[r2SCAN+rVV10] surface-fluorinated bixbyite In₂O₃(111) (F coverage: 3.4 atoms/nm²), reaction In* + F* + C2H6(g) → In(C2H5)* + HF(g) at a top In atom (originally bonded to 3 O and 3 F), 1.78 nm² slab cell (remark: not checked against measurements; a state may be metastable): ΔE_uptake of the ligand = 2.08 eV